Computed values

compound & symmetry & theory & lowest zone-center optical phonon frequency (negative if imaginary) [cm-1] \\
\hline
Ti3CN2 & P-3m1 & GFN1-xTB (tight binding) & 121.3 \\